Computed values

MnC4N6 (Mn(dca)2) (space group P42/mnm, No. 136) by r2SCAN => magnetic moment per atom 0.00 μB per atom
YEr3Na4Se8 (space group R-3m, No. 166) by r2SCAN+rVV10 => hole eff. mass (ab plane) 0.53 mₑ, m*_h,∥c 3.0 mₑ